DFT results

Crystal; Symmetry; Method; Result
AlK2NaSb2; Ibam, No. 72; r2SCAN+rVV10; formation enthalpy -0.61 eV per atom
Ga2Mg3Sr; Immm, No. 71; r2SCAN meta-GGA; "plasma energy 3.63 eV; Fermi-surface rms average of vF 6.25 ×10⁵ m/s; figure of merit ρ0λ 24.6 ×10⁻¹⁶ Ω m²; min. plasma freq. 2.80 eV; max. plasma freq. 4.16 eV; ρ0λ along the best axis 18.1 ×10⁻¹⁶ Ω m²"